Simulation summary

## alpha-KBH$_{4}$ (110) (space group F$\bar{4}$3m), 11.9 Å film
DFT-LDA results
electron affinity χ: 1.26 eV

## ordered Ge$_{0.5}$Si$_{0.5}$O$_{2}$ (100) (space group Cmmm), 12.3 Å film
GGA-PBE results
electron affinity χ: 5.40 eV

## chalcostibite CuSbS$_{2}$ (100) (space group Pnma), 6.0 Å film
GGA-PBEsol results
electron affinity χ: 4.76 eV
observed: CuSbS2 (Pnma): electron affinity 3.43 eV (XPS)

## AlYO$_{3}$ (11$\bar{2}$0) (space group R$\bar{3}$c), 5.3 Å film
GGA-PBEsol results
electron affinity χ: 2.32 eV

## K4ZnP2 (space group R-3m), (11-20) surface, 8.4 Å film
r²SCAN results
electron affinity χ: 2.20 eV

## Pb$_{2}$K$_{2}$Si$_{2}$O$_{7}$ (10$\bar{1}$0) (space group P$\bar{3}$), 14.9 Å film
GGA-PBEsol results
electron affinity χ: 1.65 eV

## rock-salt PbSe (space group Fm-3m), (110) surface, 4.4 Å film
GGA-PBE results
electron affinity χ: 3.26 eV
observed: PbSe (Fm-3m): electron affinity 4.2 eV

## PbFCl-type SrFCl (100), 6.2 Å film
vdW-DF2 results
electron affinity χ: 1.87 eV

## LuScSbBi (space group R3m), (11-20) surface, 4.3 Å film
GGA-PBE results
electron affinity χ: 3.90 eV

## ordered Mg$_{0.75}$Zn$_{0.25}$O (110) (space group P4/mmm), 8.5 Å film
r²SCAN+D4 results
electron affinity χ: 1.87 eV

## romarchite (SnO), atomically thin sheet, 4 layers
PBE+D3 results
electron affinity χ: 3.79 eV
observed: SnO (P4/nmm): electron affinity 3.8 eV (printed film about 4 nm thick, UPS)

## AlGa$_{2}$SbAs$_{2}$ (100) (space group I$\bar{4}$m2), 8.2 Å film
r²SCAN results
electron affinity χ: 3.97 eV

## ordered MoSe$_{1.25}$S$_{0.75}$ (space group Cm), atomically thin sheet, 2 layers
PBE+D3(BJ) results
remark: doubtful
electron affinity χ: 3.88 eV

## KNO$_{3}$-IV (010), 5.3 Å film
PBE+D3(BJ) results
electron affinity χ: 2.46 eV

## FeB$_{2}$ (100) (space group Pnma), 4.8 Å film
r²SCAN results
electron affinity χ: 5.20 eV

## ordered RbCl$_{0.5}$I$_{0.5}$ (110) (space group P4/mmm), 8.8 Å film
r²SCAN results
electron affinity χ: 1.19 eV

## SnSi$_{2}$Ge$_{3}$ (010) (space group Imm2), 18.4 Å film, hydrogen-capped
GGA-PBE results
electron affinity χ: 3.79 eV

## ilmenite-type LiNbO3 (space group R-3), (0001) surface, 18.9 Å film
GGA-PBEsol results
electron affinity χ: 2.76 eV
observed: LiNbO3 (R3c): electron affinity 1.5 eV

## Pb$_{3}$SnO$_{4}$ (space group I4mm), atomically thin sheet, 1 layer
r²SCAN+rVV10 results
remark: doubtful
electron affinity χ: 1.60 eV

## ordered Cd$_{0.5}$Zn$_{0.5}$Se (11$\bar{2}$0) (space group R3m), 8.4 Å film
GGA-PBE results
electron affinity χ: 4.19 eV

## Sb$_{2}$S$_{3}$ (space group R$\bar{3}$m), atomically thin sheet, 2 layers
PBE+D3 results
electron affinity χ: 5.19 eV

## Zn$_{2}$SO (010) (space group Cm), 5.2 Å film
GGA-PBEsol results
electron affinity χ: 4.01 eV

## wurtzite GaP (10$\bar{1}$0) (space group P6$_{3}$mc), 6.6 Å film
r²SCAN results
electron affinity χ: 3.77 eV
observed: GaP (cubic, F-43m): electron affinity 4 eV

## Hg$_{3}$SeTe$_{2}$ (11$\bar{2}$0) (space group P3m1), 9.1 Å film
DFT-LDA results
electron affinity χ: 4.67 eV

## HfSiO$_{4}$ (100) (space group Pmn2$_{1}$), 8.9 Å film
r²SCAN results
electron affinity χ: 2.24 eV

## SnHfS$_{4}$ (110) (space group Imma), 10.2 Å film
GGA-PBEsol results
electron affinity χ: 5.09 eV

## GaAlAsBi (space group R3m), (11-20) surface, 10.5 Å film
DFT-LDA results
electron affinity χ: 4.38 eV

## Ga$_{4}$GeS$_{8}$ (110) (space group C2/m), 3.5 Å film
GGA-PBE results
remark: doubtful: the cells may differ in a second way, such as a distortion that only some of them made, so their differences needn't come from the stated change
electron affinity χ: 5.00 eV

## Al$_{2}$InP$_{2}$As (11$\bar{2}$0) (space group P3m1), 6.0 Å film
GGA-PBEsol results
electron affinity χ: 5.01 eV

## GaInNAs (11$\bar{2}$0) (space group P3m1), 5.6 Å film
GGA-PBE results
electron affinity χ: 4.58 eV

## cotunnite-type BaH$_{2}$ (100), 13.3 Å film
WC results
electron affinity χ: 2.09 eV

## wurtzite ZnTe (11$\bar{2}$0) (space group P6$_{3}$mc), 6.4 Å film
AM05 results
electron affinity χ: 3.03 eV
observed: ZnTe (F-43m): electron affinity 3.5 eV (300 K)